Within PW91, antifluorite Rb2S in Fm-3m (+1.5% uniaxial strain along [001]) is found to have an E(ε) − E(0) of 0.832 meV/atom and a uniaxial stress σ (positive in tension) of 0.430 GPa.

Sr₂HgN₂ in I4/mmm, No. 139 was studied in r²SCAN, where its volume equals 20.4 A^3/atom.